{"compound": "Mg2SnSiAs4", "space_group": "I-4, #82", "method": "HSE06", "theoretical band gap [eV]": 1.8}
{"compound": "TiTa2Ru4Al", "space_group": "R-3m, #166", "system": "(11-20) facet, 6.5 Å film", "method": "r²SCAN+SOC", "theoretical band gap [eV]": 0.0}